We ran r2SCAN+rVV10 on La2CuSe4 (P21/m) and found that its La 5d projected DOS at the Fermi level (states/eV per La atom) is 0.015, its La 4f projected DOS at the Fermi level (states/eV per La atom) is 0.017, its Cu 3d projected DOS at the Fermi level (states/eV per Cu atom) is 0.060 and its Se 4p projected DOS at the Fermi level (states/eV per Se atom) is 0.093.
When CaMnIrSi2 (I-4m2) is calculated with r²SCAN, the Ca 3d projected DOS at the Fermi level (states/eV per Ca atom) is 0.21, the Mn 3d projected DOS at the Fermi level (states/eV per Mn atom) is 0.36, the Ir 5d projected DOS at the Fermi level (states/eV per Ir atom) is 0.28 and the Si 3p projected DOS at the Fermi level (states/eV per Si atom) is 0.16.
We ran r²SCAN on Sc$_5$Mg$_2$Rh$_2$Pt (P4/mbm, No. 127) and found that its Sc 3d projected DOS at the Fermi level (states/eV per Sc atom) is 1.04, its Rh 4d projected DOS at the Fermi level (states/eV per Rh atom) is 0.27 and its Pt 5d projected DOS at the Fermi level (states/eV per Pt atom) is 0.23.
We ran r2SCAN+rVV10 on AgMgIn$_2$Te$_4$ (Fmm2, No. 42) and found that its Ag 4d projected DOS at the Fermi level (states/eV per Ag atom) is 0.017, its In 5s projected DOS at the Fermi level (states/eV per In atom) is 0.22, its In 5p projected DOS at the Fermi level (states/eV per In atom) is 0.14, its Te 5s projected DOS at the Fermi level (states/eV per Te atom) is 0.021 and its Te 5p projected DOS at the Fermi level (states/eV per Te atom) is 0.14.
When Ag6Zn (R-3m) is calculated with r²SCAN, the Ag 4d projected DOS at the Fermi level (states/eV per Ag atom) is 0.039 and the Zn 3d projected DOS at the Fermi level (states/eV per Zn atom) is 0.004.
We ran r2SCAN+rVV10 on NiPtSe$_4$ (P2/m, No. 10) and found that its Ni 3d projected DOS at the Fermi level (states/eV per Ni atom) is 0.44, its Pt 5d projected DOS at the Fermi level (states/eV per Pt atom) is 0.14 and its Se 4p projected DOS at the Fermi level (states/eV per Se atom) is 0.31.
We ran r²SCAN on BaTi$_2$P$_2$O (P4/mmm, No. 123) and found that its Ba 5d projected DOS at the Fermi level (states/eV per Ba atom) is 0.090, its Ti 3d projected DOS at the Fermi level (states/eV per Ti atom) is 0.42, its P 3p projected DOS at the Fermi level (states/eV per P atom) is 0.15 and its O 2p projected DOS at the Fermi level (states/eV per O atom) is 0.018.
We ran r²SCAN on Ca$_2$Pd$_3$AuAs$_4$ (P$\bar{4}$m2, No. 115) and found that its Ca 3d projected DOS at the Fermi level (states/eV per Ca atom) is 0.14, its Pd 4d projected DOS at the Fermi level (states/eV per Pd atom) is 0.23, its Au 5d projected DOS at the Fermi level (states/eV per Au atom) is 0.12, its As 4s projected DOS at the Fermi level (states/eV per As atom) is 0.036 and its As 4p projected DOS at the Fermi level (states/eV per As atom) is 0.32.
We ran r²SCAN on CaPd$_4$Zn$_2$Al (R$\bar{3}$m, No. 166) and found that its Ca 3d projected DOS at the Fermi level (states/eV per Ca atom) is 0.32, its Pd 4d projected DOS at the Fermi level (states/eV per Pd atom) is 0.21, its Zn 3d projected DOS at the Fermi level (states/eV per Zn atom) is 0.010 and its Al 3p projected DOS at the Fermi level (states/eV per Al atom) is 0.53.
When TaW$_3$Mo$_8$ (Immm, No. 71) is calculated with r²SCAN, the Ta 5d projected DOS at the Fermi level (states/eV per Ta atom) is 0.34, the W 5d projected DOS at the Fermi level (states/eV per W atom) is 0.39 and the Mo 4d projected DOS at the Fermi level (states/eV per Mo atom) is 0.42.
When Ti$_7$S$_{12}$ (P$\bar{1}$, No. 2) is calculated with r²SCAN, the Ti 3d projected DOS at the Fermi level (states/eV per Ti atom) is 0.96 and the S 3p projected DOS at the Fermi level (states/eV per S atom) is 0.10.
When Sr$_2$Rh$_2$Sn (C2/c, No. 15) is calculated with r²SCAN, the Sr 4d projected DOS at the Fermi level (states/eV per Sr atom) is 0.21, the Rh 4d projected DOS at the Fermi level (states/eV per Rh atom) is 0.53, the Sn 5s projected DOS at the Fermi level (states/eV per Sn atom) is 0.039 and the Sn 5p projected DOS at the Fermi level (states/eV per Sn atom) is 0.50.
When La$_6$Sn$_3$N$_2$ (I4/mmm, No. 139) is calculated with r²SCAN, the La 5d projected DOS at the Fermi level (states/eV per La atom) is 0.11, the La 4f projected DOS at the Fermi level (states/eV per La atom) is 0.026, the Sn 5s projected DOS at the Fermi level (states/eV per Sn atom) is 0.002, the Sn 5p projected DOS at the Fermi level (states/eV per Sn atom) is 0.19 and the N 2p projected DOS at the Fermi level (states/eV per N atom) is 0.028.
We ran r²SCAN on ScPtAs (P-62m) and found that its Sc 3d projected DOS at the Fermi level (states/eV per Sc atom) is 0.19, its Pt 5d projected DOS at the Fermi level (states/eV per Pt atom) is 0.038, its As 4s projected DOS at the Fermi level (states/eV per As atom) is 0.004 and its As 4p projected DOS at the Fermi level (states/eV per As atom) is 0.045.
We ran r²SCAN on Ti$_4$Pd$_2$N (Fd$\bar{3}$m, No. 227) and found that its Ti 3d projected DOS at the Fermi level (states/eV per Ti atom) is 1.24, its Pd 4d projected DOS at the Fermi level (states/eV per Pd atom) is 0.28 and its N 2p projected DOS at the Fermi level (states/eV per N atom) is 0.030.
When NiRhVS4 (Imma) is calculated with r²SCAN, the Ni 3d projected DOS at the Fermi level (states/eV per Ni atom) is 1.04, the Rh 4d projected DOS at the Fermi level (states/eV per Rh atom) is 0.52, the V 3d projected DOS at the Fermi level (states/eV per V atom) is 0.86 and the S 3p projected DOS at the Fermi level (states/eV per S atom) is 0.31.
When La$_6$SeBr$_8$ (R$\bar{3}$, No. 148) is calculated with r2SCAN+rVV10, the La 5d projected DOS at the Fermi level (states/eV per La atom) is 0.94, the La 4f projected DOS at the Fermi level (states/eV per La atom) is 0.26, the Se 4p projected DOS at the Fermi level (states/eV per Se atom) is 0.044 and the Br 4p projected DOS at the Fermi level (states/eV per Br atom) is 0.038.
When Ti$_2$AlB$_2$ (Cmmm, No. 65) is calculated with r²SCAN, the Ti 3d projected DOS at the Fermi level (states/eV per Ti atom) is 0.65, the Al 3p projected DOS at the Fermi level (states/eV per Al atom) is 0.086 and the B 2p projected DOS at the Fermi level (states/eV per B atom) is 0.067.
We ran r²SCAN on MgAgAu (Cmcm) and found that its Ag 4d projected DOS at the Fermi level (states/eV per Ag atom) is 0.029 and its Au 5d projected DOS at the Fermi level (states/eV per Au atom) is 0.039.
When Y2MgSe (R-3m) is calculated with r2SCAN+rVV10, the Y 4d projected DOS at the Fermi level (states/eV per Y atom) is 1.04 and the Se 4p projected DOS at the Fermi level (states/eV per Se atom) is 0.11.
When AgMnOTe (P4/nmm, No. 129) is calculated with r²SCAN, the Ag 4d projected DOS at the Fermi level (states/eV per Ag atom) is 0.080, the Mn 3d projected DOS at the Fermi level (states/eV per Mn atom) is 0.22, the O 2p projected DOS at the Fermi level (states/eV per O atom) is 0.13, the Te 5s projected DOS at the Fermi level (states/eV per Te atom) is 0.007 and the Te 5p projected DOS at the Fermi level (states/eV per Te atom) is 0.42.
We ran r²SCAN on LaNi$_3$Au$_2$ (P6/mmm, No. 191) and found that its La 5d projected DOS at the Fermi level (states/eV per La atom) is 0.32, its La 4f projected DOS at the Fermi level (states/eV per La atom) is 0.033, its Ni 3d projected DOS at the Fermi level (states/eV per Ni atom) is 1.03 and its Au 5d projected DOS at the Fermi level (states/eV per Au atom) is 0.11.
We ran r²SCAN on YCoP (I41md) and found that its Y 4d projected DOS at the Fermi level (states/eV per Y atom) is 0.47, its Co 3d projected DOS at the Fermi level (states/eV per Co atom) is 1.21 and its P 3p projected DOS at the Fermi level (states/eV per P atom) is 0.31.
We ran r2SCAN+rVV10 on Bi2SbTe3 (P-3m1) and found that its Bi 6s projected DOS at the Fermi level (states/eV per Bi atom) is 0.00, its Bi 6p projected DOS at the Fermi level (states/eV per Bi atom) is 0.023, its Sb 5s projected DOS at the Fermi level (states/eV per Sb atom) is 0.003, its Sb 5p projected DOS at the Fermi level (states/eV per Sb atom) is 0.021, its Te 5s projected DOS at the Fermi level (states/eV per Te atom) is 0.003 and its Te 5p projected DOS at the Fermi level (states/eV per Te atom) is 0.004.